Calculated properties

Task: estimate the ωB97M-V//ωB97X-D3(BJ) result for the gas-phase formation of TaH4F and SiH3F from TaH3F2 and SiH4 via ligand exchange (remark: not checked against measurements; the saddle lies below the separated products).
Answer: activation enthalpy at 298 K relative to the separated reactants on the singlet surface 94.6 kJ/mol

Q: What does self-consistent HSE06 on r2SCAN+rVV10 geometries give for tetragonal (P4mm) BaTiO3(001) sandwiched between short-circuited Au(001) electrodes (t = 17 cation planes, BaO termination, face-centred cubic Au electrodes at the film's in-plane lattice constant, abrupt monodomain slab) (remark: not checked against measurements; a hybrid is unreliable in the metal)?
A: The E⊥ in the film (normal to the film plane, negative if opposing P) is -2.1 MV/cm.

Q: What does r²SCAN give for P-for-Co substitution at the Σ9 (221)[1-10] STGB of fluorite-structured CoSi2 (0.79 solute atoms/nm²) (remark: the solute's site lies off the boundary plane)?
A: The minimum P–Si separation is 2.23 Å, the minimum P–Co separation is 2.46 Å, the Bader charge of the P solute is -1.62 e and the change in grain boundary normal expansion with respect to the clean boundary is 0.02 Å.

Q: What does CCSD(T)//ωB97X-D3(BJ) give for the gas-phase dissociative ionization e⁻ + GaMe(Me-amd) → Ga(Me-amd) + CH3⁺ + 2 e⁻ (Me-amd: N,N'-dimethylacetamidinato) (remark: not checked against measurements)?
A: The thermochemical onset at 0 K is 11.10 eV.

Task: estimate the HSE06 result for Si_C near the 4H-SiC(0001)/Al2O3 interface (4H-SiC (000-1) (C face) against Al2O3, interface 2, 0.5 Å deep on the 4H-SiC side, O_1Si_3 site) (remark: one site in one model; a metastable level; involves a charge that breaks a bond of the interface's own; not converged with the cell's size; this method missed its lab check).
Answer: (-1/-2) charge transition level above the VBM of amorphous Al2O3 3.71 eV and separation between the amorphous Al2O3 conduction-band edge and the -1/-2 trap level, EC − Et 1.73 eV

Q: What does rev-vdW-DF2 give for MoCp2Cl2 adsorbed on Mo(110) precovered with 6.8 Cl per nm² (1.75 nm² cell) (remark: an adsorbed state may be short-lived)?
A: The q_Bader(ads) is -0.22 e, the work function change upon adsorption, ΔΦ is -1.26 eV and the highest harmonic wavenumber of the adsorbate is 3172 cm^-1.

Task: estimate the RPBE//r2SCAN+rVV10 result for the etch step PF3(g) → F (on 1 Si) + PF2 (on 1 Si), with the surface's Si-Si and Si-Si parted, and Si-Si formed (PF3 breaking its P-F bond) on Si(111)(2×2) surface reconstructed with adatoms and rest atoms, no adsorbates (surface area of 1.54 nm² per cell) (remark: not checked against measurements).
Answer: E_ads before reaction (negative = bound) 0.09 eV, ΔE from the separated reactants to the product -1.20 eV and energy change for the same dissociation on going from isolated reactants to the most stable product identified (whose bonding need not match the equation) -1.48 eV

Q: What does BEEF-vdW on rev-vdW-DF2 geometries give for an ordered monolayer of the phosphonic acid C11H26NO3P (R-PO(OH)2 → RPO3H* + H*, R = 11-aminoundecyl, H* on a surface anion) on clean monoclinic ZrO2(-111) (molecular coverage 2.25 nm⁻², 1 per periodic cell) (remark: not checked against measurements; protons moved, so the layer isn't quite the equation's product)?
A: The reaction energy per molecule relative to the uncoated surface and gas-phase molecules (negative = favorable) is -3.48 eV.

Q: What does r²SCAN give for an O atom (bonded to 2 Ga and 1 Zn; 3.56 Å from the defect) at an O vacancy (charge +2; the missing O was bonded to 2 Ga and 1 Zn; nearest metals Ga at 1.9 Å, Zn at 2.3 Å, Ga at 2.6 Å, Zn at 3.2 Å and Zn at 3.2 Å) in non-crystalline In–Ga–Zn oxide with [In]:[Ga]:[Zn] = 1:2:1 (remark: not checked against measurements; a learned potential made the glass; without the cell's charged background, about 0.2 eV higher per unit of positive charge; with the core hole its sign may differ)?
A: The O 1s BE shift (initial state only) vs. mean O BE of the defect-free film is -0.30 eV and the defect-induced initial-state shift in the O 1s binding energy of the same atom is 0.03 eV.

Task: estimate the HSE06 on r2SCAN geometries result for a Zn atom (bonded to 6 O; to 5 O without the defect; 2.80 Å from the defect) at interstitial H (charge -1; as a hydroxyl; nearest metals Zn at 2.4 Å, Zn at 2.5 Å, Ga at 2.6 Å, Ga at 2.7 Å and Zn at 2.7 Å) in gallium zinc oxide (amorphous, 1 Ga per 1 Zn) (remark: such values missed their lab check; a learned potential made the glass; metals trap two of the electrons; includes a lasting rearrangement of the glass).
Answer: C_Q (e²qQ/h) of ⁶⁷Zn -27.5 MHz

Task: estimate the PBEsol on rescaled r2SCAN geometries (VASP) result for interstitial helium at the (0001) quadruple Shockley stacking fault, (4,4) in Zhdanov notation, in silicon carbide (SiC) in P6_3mc, No. 186 (4H polytype, Zhdanov notation read towards the Si face, charge state 0) (remark: not checked against measurements).
Answer: ΔE_seg, lowest-energy site close to the fault middle, negative when the guest binds -0.004 eV

Task: estimate the PBEsol result for Ca hopping between interstitial positions in zinc-blende gallium arsenide (path: the lowest for long-range travel, charge +2) (remark: the same calculation in r2SCAN missed its lab check).
Answer: activation volume for migration (positive when the barrier increases with pressure) 7.0 Å3, strain derivative of the migration barrier for biaxial strain in the (001) plane (tensile positive) -33 meV/%, minimum strain derivative of the migration barrier over orientations, uniaxial stress along [110] (tensile strain positive) -60 meV/% and highest change in migration barrier per unit tensile strain over all orientations, uniaxial stress along [110] 27 meV/%

Task: estimate the optB86b-vdW result for bilayer Al2Se3 in the α-In2Se3 structure with oppositely polarized layers (octahedral sides inward, AbBcA BaCcB stacking) (stacking sequence read from the bottom up, capital letters denote anions) (remark: not checked against measurements).
Answer: potential step (top vacuum minus bottom vacuum) 24.4 mV, interlayer shear mode of rigid layers 13.6 cm^-1, wavenumber of the rigid-layer breathing mode 26.1 cm^-1 and V_top − V_bottom (mean electrostatic potential at each layer's atoms) 21.5 mV

Q: What does optB88-vdW//rev-vdW-DF2 give for the reaction Al(CH3CH(CH2)CH3)3* → Al(CH3CH(CH2)CH3)2* + CH3CH(CH2)CH3* on Al-terminated θ-CuAl2(001) precovered with 5.5 I per nm² (in-plane cell area 1.83 nm²) (remark: the same calculation in rev-vdW-DF2 missed its lab check on clean surfaces' barriers; it may split as it lands; the surface itself rearranges; the layer rearranges into a higher form than its reference, and a lower one may exist; the search may have missed a lower arrangement of the layer; only an estimate, as no saddle converged)?
A: The Ea from the adsorbed reactant is 0.87 eV.

Task: estimate the HSE06-D3(BJ)//r2SCAN+rVV10 result for the reaction Zr(NH2)4* → Zr vacancy + Zr(NH2)4(g) at a top Zr atom (originally bonded to 6 F; already out on the surface, 6.4 Å from its lattice site) on fluorine-terminated m-ZrO2(-111) with a F surface density of 18.0 nm⁻² (reconstructed surface, 1.33 nm² cell) (remark: not checked against measurements; a state may be metastable; includes a rearrangement of the surface; the surface has many rebuilt forms, and lower ones may exist; the surface is metastable, as it has a lower form).
Answer: energy to desorb the etch product 4.72 eV

Task: estimate the r²SCAN result for an O–Si defect pair (O_i–Si_In) in bixbyite indium oxide in Ia-3, No. 206 (charge -1, C1 symmetry, local vibrational mode: the highest of 6 found about its light atoms, mainly a stretch of Si-O) (remark: its lab check passed, but had no case like this; further local modes may be missing).
Answer: ²⁸Si→³⁰Si isotope shift of the harmonic frequency for the defect's Si atom -7.1 cm^-1, ν_harm(¹⁸O) − ν_harm(¹⁶O) for isotopic substitution of the defect O -36.2 cm^-1 and ¹⁶O → ¹⁸O isotope shift of the harmonic frequency for an O atom 1.66 Å from the defect Si atom -1.4 cm^-1

Q: What does harmonic transition-state theory on RPBE//rev-vdW-DF2 give for the elementary step CH3OH* → CH3* + OH* over Ir(211) at a (Cp) precoverage of 1.6 per nm² (in-plane cell area 1.82 nm²)?
A: The log10 kf(200 °C) in s⁻¹ is -2.9, the log10 kf(300 °C) in s⁻¹ is -0.2, the log10 kf(400 °C) in s⁻¹ is 1.8, the log10 of the backward rate constant in site⁻¹ s⁻¹ at 300 °C and unit coverages is -10.3 and the log10(reaction probability per collision from the gas) at 300 °C, site blocking by the layer ignored is -16.5.

Task: estimate the r2SCAN+rVV10 result for the etch step (*O)2SiF2 + HF(g) + H2O(g) → (*O)SiF3 + *OH + H2O(g) (HF breaking the Si-O back bond, with H2O as the proton's relay; once the site has reacted with 1 HF) on amorphous SiO2 with 4.1 F per nm² (at the Si that starts bonded to F at 1.56, F at 1.57, O at 1.60 and O at 1.60 Å, whose 1.60 Å bond breaks, 1.45 nm² cell) (remark: this method missed its lab check on barriers; a barrierless path may exist; a higher saddle may lie on the way; one patch of a glass that a learned potential made; one site of one small amorphous model; the saddle covers only a later part of the step; the surface is metastable, as it has a lower form).
Answer: E_act (adsorbed reactants → TS) 0.15 eV, transition-state energy relative to the separated reactants -0.94 eV and overall energy barrier (largest increase from any state to a subsequent one, including desorption) 0.57 eV

Q: What does HSE06 give for a Ga–N defect pair (Ga_i–N_O) in monoclinic gallium oxide (charge +1, spin 1/2, on the O site with 3 Ga at a mean 1.87 Å, about Cs symmetry, nucleus: O with 3 Ga at 1.81 to 1.94 Å, 4.41 Å from the atom with the most spin, mean of 4 alike) (remark: this charge is never the stable one)?
A: The isotropic hyperfine interaction with the oxygen-17 nucleus is -4.67 MHz, the A_dip(¹⁷O) (A∥ = A_iso + 2A_dip) is -0.37 MHz, the ¹⁷O CQ is 5.29 MHz, the EFG asymmetry parameter η is 0.38, the local spin population from Voronoi analysis is 0.003 electrons and the Ns↑ − Ns↓ in the atom's PAW sphere is 0.001 electrons.

Q: What does PBEsol on HSE06 geometries give for a Si vacancy with added 3 H (charge +1; 2.9 Å into the Si0.75Ge0.25 from the Si0.75Ge0.25/SiO2 interface at the channel's upper face; nearest its centre are H at 1.0 Å, H at 1.2 Å and H at 1.2 Å) in a stack of Si0.75Ge0.25(001) channel strained to Si with HfO2/SiO2 as gate dielectric (remark: atoms' shifts narrowly missed their lab check; one small model of the interface; the alloy is an ordered stand-in)?
A: The initial-state shift in the 2p binding energy of one silicon atom caused by the defect centered 4.3 Å away is 0.05 eV, the initial-state shift in the 2p binding energy of one germanium atom caused by the defect centered 4.6 Å away is 0.17 eV, the initial-state shift in the 1s binding energy of one oxygen atom caused by the defect centered 4.6 Å away is 0.07 eV and the initial-state shift in the 2p binding energy of one silicon atom caused by the defect centered 4.8 Å away is 0.20 eV.

Task: estimate the r2SCAN+rVV10 result for polar o-phase HfO2 (Pca2_1) doped with Sr on 3.12% of cation sites, with 1.56% of the O sites vacant for charge compensation and a further 3.12% vacant uncompensated (at zero stress, single quasirandom Hf31SrO61 supercell without domain walls, tensor axes: 1 long axis, 3 along P (P = 0 in fluorite)) (remark: not checked against measurements).
Answer: elastic stiffness C11 373 GPa, elastic stiffness C22 376 GPa, elastic stiffness C33 369 GPa, elastic stiffness C23 125 GPa, elastic stiffness C13 114 GPa and elastic stiffness C12 146 GPa

Task: estimate the HISS result for a single F-for-O substitution in an amorphous oxide with cation composition In:Ga:Zn = 1:3:2 (original local environment of the O site: 1 Ga at 1.79 Å, 2 Zn at 1.94 and 2.10 Å, 1 In at 2.41 Å) (remark: a learned potential made the glass; not checked against measurements; one site in one model).
Answer: Fermi level, counted upwards from the conduction band minimum, at which the ion takes two electrons and parts into a neutral O vacancy and a distant ion (charge +1) -0.38 eV

Task: estimate the HSE06 on r2SCAN geometries result for a Zn atom (neighbours O at 1.90, 1.95 and 2.06 Å; H at 1.66 Å; nearest metal Zn at 2.92 Å; 1.66 Å from the defect) at interstitial H (charge -1; as H on metal; nearest metals Zn at 1.7 Å, Ga at 1.7 Å, Zn at 2.7 Å, Zn at 3.0 Å and Zn at 3.1 Å) in gallium zinc oxide (amorphous, 1 Ga per 2 Zn) (remark: such values missed their lab check; a learned potential made the glass; usually not the lowest form at this charge; the sign means little, as η is near 1).
Answer: C_Q (e²qQ/h) of ⁶⁷Zn 16.5 MHz and EFG asymmetry parameter η 0.98

Task: estimate the r2SCAN molecular dynamics result for the recoil ejection of HfBr2 from the surface of amorphous HfO2 with 6.7 OH per nm², then modified (OH replaced by Br: 6.7 per nm²) (kick along the outward normal to the group HfBr2 as a whole, which has 2 Hf-O and 1 Hf-Br bonds to the surface and whose Hf lies 2.07 Å below the highest atom, 1.19 nm² cell at 0 K, one trajectory after a recoil of 11.31 eV, the departing fragment being the kicked atoms with any ligands that hung on them, less any that have broken away) (remark: may be off, as the trajectory didn't conserve energy well; a learned potential made the glass).
Answer: drag-back force on the escaping fragment at 191.23 fs 1.09 eV/Å, drag-back force on the escaping fragment at 227.13 fs 2.97 eV/Å, drag-back force on the escaping fragment at 262.97 fs 4.18 eV/Å, drag-back force on the escaping fragment at 307.73 fs 3.22 eV/Å and drag-back force on the escaping fragment at 363.93 fs 0.65 eV/Å

Task: estimate the ωB97X-D3(BJ) result for gaseous NbCl4(OSiMe3) (name: tetrachloro(trimethylsiloxo)niobium).
Answer: length of the shortest bond between central Nb and ligand Cl 2.291 Å, largest Nb–Cl separation between centre and ligand 2.342 Å, niobium–oxygen distance 1.788 Å, smallest Cl–Nb–Cl bond angle 87 deg, largest Cl–Nb–Cl bond angle 170 deg and smallest Cl–Nb–O valence angle 94 deg

Q: What does r2SCAN+rVV10 give for the reaction O-H* + NiCp2 → O-Ni(C5H5)* + CpH (first ligand exchange) on hydroxylated alpha-Al2O3 (0001) surface with 15.3 bridging OH groups per square nanometre (A = 1.37 nm² per surface cell) (remark: not checked against measurements)?
A: The E_ads before reaction (negative = bound) is -0.75 eV, the reaction energy after desorption of the gaseous product, relative to the separated reactants is 1.20 eV, the reaction energy for the lowest-energy site found, between separated reactants and separated products is 0.23 eV, the reaction energy from separated reactants to adsorbed products, before desorption is 0.51 eV and the energy required to desorb the gaseous product is 0.69 eV.

Q: What does transition-state theory with Eckart tunneling on ωB97M-V//ωB97X-D3(BJ) give for the gas-phase abstraction Ru(CH2CHCH2)2(cod) + CH3 → Ru(cyclo[CH2CH2CHCHCH2CHCHCH])(CH2CHCH2)2 + CH4 (cod: 1,5-cyclooctadiene) (remark: not checked against measurements)?
A: The base-10 logarithm of the limiting high-pressure rate constant k∞ in cm³ molecule⁻¹ s⁻¹ at 100 °C is -17.4, the base-10 logarithm of the limiting high-pressure rate constant k∞ in cm³ molecule⁻¹ s⁻¹ at 200 °C is -16.6, the base-10 logarithm of the limiting high-pressure rate constant k∞ in cm³ molecule⁻¹ s⁻¹ at 300 °C is -16.0 and the base-10 logarithm of the limiting high-pressure rate constant k∞ in cm³ molecule⁻¹ s⁻¹ at 400 °C is -15.5.

Q: What does r2SCAN on r2SCAN+rVV10 geometries give for the reaction B-C + CH3OH → B-OCH3 + H-C of one molecule with one B-C bond in amorphous SiBCN with 8 at.% H (Si28B24N54C8H10 model) (one typical bond, r(B–C) = 1.6 Å, CN(attacked B) = 2 N + 1 C, CN(leaving C) = 4 B, θ at C = 108°, 118°, 119° relative to the bond) (remark: barely checked against measurements; the glass is a bond-switching model; this glass's gap and easiest reactions may be those of defects; probably about 0.2 eV too low, to judge by coupled cluster on molecules)?
A: The energy of the activated complex relative to the free gas and the bare glass is 1.81 eV and the activation barrier ΔE‡ referenced to the molecule's most stable precursor state at the bond is 2.28 eV.

Q: What does HSE06 give for Ag on Zn's site next to Na on Zn's site in zinc-blende ZnS in F-43m (in its lowest form at each charge) (remark: the pair may not be bound; not checked against measurements)?
A: The thermodynamic transition level ε(-1/-2) relative to the valence band maximum at a hydrostatic volumetric strain of -1.5% is 1.288 eV, the thermodynamic transition level ε(-1/-2) relative to the valence band maximum at a hydrostatic volumetric strain of +1.5% is 1.266 eV, the (-1/-2) transition level above the valence band maximum under -2% biaxial (001) in-plane strain, for the lowest-energy orientation is 1.264 eV, the (-1/-2) transition level above the valence band maximum under +2% biaxial (001) in-plane strain, for the lowest-energy orientation is 1.199 eV, the (-1/-2) charge transition level above the VBM at -1% strain under uniaxial stress along [110], most favorable defect orientation is 1.263 eV and the (-1/-2) charge transition level above the VBM at +1% strain under uniaxial stress along [110], most favorable defect orientation is 1.260 eV.

Q: What does ωB97X-D3(BJ) give for the gas-phase formation of IrH(CO)3 and SiHCl3 from IrCl(CO)3 and SiH2Cl2 via ligand exchange?
A: The entropy of the singlet transition state for step 1 of 2 relative to the separated reactants at 298 K and 1 bar is -173.5 J/(mol K) and the zero-point energy contribution to the transition-state enthalpy relative to the separated reactants (singlet pathway, step 1 of 2) is 1.6 kJ/mol.

Q: What does LC-ωPBE-D3(BJ)/SMD//B3LYP-D4 give for the cleavage of the Si–O bond by aqueous OH⁻ in the Si(OSiH3)(OH)2-OSiH3 cluster model of SiO2 (1 further explicit water, etchant at 1 mol/L, associative path) (remark: this method missed its lab check; with so few waters the barrier may be far off)?
A: The Gibbs free energy barrier at 25 °C (largest rise from the reactants or any preceding minimum) is 54.1 kJ/mol and the per-bond log10 TST rate (rate in s⁻¹) for 1 M etchant at T = 25 °C is 3.3.

Task: estimate the HSE06 result for Sc incorporated on the Pb sublattice (Sc_Pb) in macedonite (lead titanate) (remark: a further charge may be stable; this method missed its lab check).
Answer: q_max (stable charge states) 1 e and lowest value of q among the stable charge states 0.00 e